{"formula": "YHBrI", "sg": "P6₃mc, #186", "case": "2D form, 4 layers", "xc": "HISS", "theoretical Eg^dir [eV]": 4.338}
{"formula": "MgZrO3", "sg": "R-3", "case": "(11-20) surface, 5.3 Å film", "xc": "HSE06", "theoretical Eg^dir [eV]": 5.614}